Simulation summary

| Formula | Symmetry | Functional | Remark | Highest zone-center phonon [cm⁻¹] |
|---|---|---|---|---|
| TcLiRb$_{2}$O$_{4}$ | I$\bar{4}$, No. 82 | r2SCAN | without LO-TO splitting | 811 |